Simulation summary

Task: estimate the DD-RSH-CAM result for a Tiᵢ center in bixbyite In₂O₃ (No. 206) (remark: a lower state may be missing; this method missed its lab check on levels).
Answer: ZPL position for hole capture by a center of charge +3 2.72 eV, Franck–Condon shift for hole capture at charge +3 1.40 eV, average vibrational quantum for hole capture by a center of charge +3 64 meV, lower bound on the HR factor for hole capture at charge +3 21.9, classical activation barrier to radiationless hole capture at a centre of charge +3 0.31 eV and emission peak energy for radiative hole capture in charge state +3 1.32 eV

Q: What does HSE06 hybrid DFT give for a P_Se center in sphalerite ZnSe (remark: not checked against measurements)?
A: The ZPL of the conduction-band-to-defect transition (initial charge state 0) is 2.00 eV, the lattice relaxation energy for electron capture by the 0 charge state is 0.33 eV, the ⟨ħω⟩ (e⁻ capture, initial q = 0) is 28 meV, the lower bound on the electron–phonon coupling strength (Huang–Rhys S) for electron capture at defect charge 0 is 11.8, the classical CC-diagram barrier to nonradiative electron trapping by a defect of charge 0 is 2.11 eV and the emission peak energy for radiative electron capture in charge state 0 is 1.67 eV.

Task: estimate the r²SCAN with HSE06 band edges + a polaron self-interaction correction result for a Mo_Ti center in cubic SrTiO₃ (remark: a charge may not be stable).
Answer: ZPL position for hole capture by a center of charge +1 2.56 eV, Franck–Condon shift for hole capture at charge +1 0.78 eV, average vibrational quantum for hole capture by a center of charge +1 85 meV, lower bound on the HR factor for hole capture at charge +1 9.2, classical activation barrier to radiationless hole capture at a centre of charge +1 1.02 eV and 300 K emission peak width (FWHM) for capture of a VBM hole by the +1 charge state 0.63 eV

Q: What does r²SCAN with HSE06 band edges give for a H_O center in cuprite Cu₂O (remark: this method missed its lab check on levels)?
A: The ZPL position for hole capture by a center of charge 0 is 1.14 eV, the Franck–Condon shift for hole capture at charge 0 is 0.17 eV, the average vibrational quantum for hole capture by a center of charge 0 is 66 meV, the classical activation barrier to radiationless hole capture at a centre of charge 0 is 1.35 eV and the 300 K emission peak width (FWHM) for capture of a VBM hole by the 0 charge state is 0.27 eV.

Q: What does DD-RSH-CAM give for interstitial Co in 3C-SiC (F-43m) (remark: a lower state may be missing; a charge may not be stable; this method missed its lab check on levels)?
A: The ZPL of the conduction-band-to-defect transition (initial charge state +2) is 2.21 eV, the lattice relaxation energy for electron capture by the +2 charge state is 0.23 eV, the emission peak energy for radiative electron capture in charge state +2 is 1.98 eV and the emission FWHM at 300 K for electron capture in charge state +2 is 0.44 eV.

Q: What does r²SCAN with HSE06 band edges give for a Pd_Zn center in zincite (ZnO)?
A: The ZPL position for hole capture by a center of charge 0 is 1.45 eV, the Franck–Condon shift for hole capture at charge 0 is 0.67 eV, the average vibrational quantum for hole capture by a center of charge 0 is 38 meV, the lower bound on the HR factor for hole capture at charge 0 is 17.7, the classical activation barrier to radiationless hole capture at a centre of charge 0 is 0.22 eV and the 300 K emission peak width (FWHM) for capture of a VBM hole by the 0 charge state is 0.48 eV.

Q: What does HSE06 hybrid DFT give for interstitial Al in HfZrO4 (P21) (an ordered alloy) (remark: a lower state may be missing; a charge may not be stable; this method missed its lab check on levels)?
A: The ZPL position for hole capture by a center of charge +2 is 4.50 eV, the Franck–Condon shift for hole capture at charge +2 is 0.95 eV, the emission peak energy for radiative hole capture in charge state +2 is 3.55 eV and the 300 K emission peak width (FWHM) for capture of a VBM hole by the +2 charge state is 0.63 eV.

Q: What does HSE06 hybrid DFT give for a Sb_P center in zincblende AlP (remark: not converged with the cell's size)?
A: The ZPL of the conduction-band-to-defect transition (initial charge state +1) is 2.13 eV, the lattice relaxation energy for electron capture by the +1 charge state is 0.29 eV, the ⟨ħω⟩ (e⁻ capture, initial q = +1) is 44 meV, the lower bound on the electron–phonon coupling strength (Huang–Rhys S) for electron capture at defect charge +1 is 6.7, the classical CC-diagram barrier to nonradiative electron trapping by a defect of charge +1 is 2.86 eV and the emission peak energy for radiative electron capture in charge state +1 is 1.84 eV.

Task: estimate the DD-RSH-CAM result for a Li_Si center in β-Si₃N₄.
Answer: ZPL of the conduction-band-to-defect transition (initial charge state -2) 3.84 eV, lattice relaxation energy for electron capture by the -2 charge state 1.01 eV, ⟨ħω⟩ (e⁻ capture, initial q = -2) 98 meV, lower bound on the electron–phonon coupling strength (Huang–Rhys S) for electron capture at defect charge -2 10.3, classical CC-diagram barrier to nonradiative electron trapping by a defect of charge -2 1.99 eV and emission peak energy for radiative electron capture in charge state -2 2.83 eV

Task: estimate the r²SCAN with HSE06 band edges result for a N_O center in anatase TiO₂ (No. 141) (remark: this method missed its lab check on levels).
Answer: ZPL of the conduction-band-to-defect transition (initial charge state 0) 1.97 eV, lattice relaxation energy for electron capture by the 0 charge state 1.07 eV, ⟨ħω⟩ (e⁻ capture, initial q = 0) 66 meV, lower bound on the electron–phonon coupling strength (Huang–Rhys S) for electron capture at defect charge 0 16.3, classical CC-diagram barrier to nonradiative electron trapping by a defect of charge 0 0.19 eV and emission FWHM at 300 K for electron capture in charge state 0 0.67 eV

Q: What does HSE06 hybrid DFT give for a Cl_F center in rutile MgF₂?
A: The ZPL of the conduction-band-to-defect transition (initial charge state +1) is 8.01 eV, the lattice relaxation energy for electron capture by the +1 charge state is 1.44 eV, the ⟨ħω⟩ (e⁻ capture, initial q = +1) is 57 meV, the lower bound on the electron–phonon coupling strength (Huang–Rhys S) for electron capture at defect charge +1 is 25.5, the classical CC-diagram barrier to nonradiative electron trapping by a defect of charge +1 is 7.48 eV and the emission peak energy for radiative electron capture in charge state +1 is 6.57 eV.

Q: What does DD-RSH-CAM give for an Alᵢ center in cubic Y₂O₃ (No. 206) (remark: a lower state may be missing; this method missed its lab check on levels)?
A: The ZPL position for hole capture by a center of charge +2 is 5.28 eV, the Franck–Condon shift for hole capture at charge +2 is 1.13 eV, the average vibrational quantum for hole capture by a center of charge +2 is 54 meV, the lower bound on the HR factor for hole capture at charge +2 is 21.1, the classical activation barrier to radiationless hole capture at a centre of charge +2 is 3.82 eV and the emission peak energy for radiative hole capture in charge state +2 is 4.15 eV.

Task: estimate the DD-RSH-CAM result for Nb on Zr's site in monoclinic ZrO2 (P21/c) (remark: this method missed its lab check on levels).
Answer: ZPL position for hole capture by a center of charge 0 4.38 eV, Franck–Condon shift for hole capture at charge 0 1.00 eV, average vibrational quantum for hole capture by a center of charge 0 81 meV, lower bound on the HR factor for hole capture at charge 0 12.5, classical activation barrier to radiationless hole capture at a centre of charge 0 2.84 eV and emission peak energy for radiative hole capture in charge state 0 3.38 eV

Task: estimate the DD-RSH-CAM result for a Znᵢ center in macedonite (PbTiO₃) (remark: a lower state may be missing; this method missed its lab check on levels).
Answer: ZPL position for hole capture by a center of charge +1 2.70 eV, Franck–Condon shift for hole capture at charge +1 1.10 eV, average vibrational quantum for hole capture by a center of charge +1 80 meV, lower bound on the HR factor for hole capture at charge +1 13.8, classical activation barrier to radiationless hole capture at a centre of charge +1 0.58 eV and emission peak energy for radiative hole capture in charge state +1 1.60 eV

Q: What does HSE06 hybrid DFT give for a Li_In center in rhombohedral ZnInGaO₄ (No. 160)?
A: The ZPL of the conduction-band-to-defect transition (initial charge state -1) is 1.90 eV, the lattice relaxation energy for electron capture by the -1 charge state is 1.12 eV, the ⟨ħω⟩ (e⁻ capture, initial q = -1) is 44 meV, the lower bound on the electron–phonon coupling strength (Huang–Rhys S) for electron capture at defect charge -1 is 25.5, the classical CC-diagram barrier to nonradiative electron trapping by a defect of charge -1 is 0.13 eV and the emission peak energy for radiative electron capture in charge state -1 is 0.77 eV.

Q: What does DD-RSH-CAM give for a Ga_Ti center in rhombohedral BaTiO₃ (remark: a charge may not be stable; this method missed its lab check on levels)?
A: The ZPL of the conduction-band-to-defect transition (initial charge state 0) is 3.92 eV, the lattice relaxation energy for electron capture by the 0 charge state is 1.20 eV, the ⟨ħω⟩ (e⁻ capture, initial q = 0) is 54 meV, the lower bound on the electron–phonon coupling strength (Huang–Rhys S) for electron capture at defect charge 0 is 22.4, the classical CC-diagram barrier to nonradiative electron trapping by a defect of charge 0 is 1.53 eV and the emission peak energy for radiative electron capture in charge state 0 is 2.71 eV.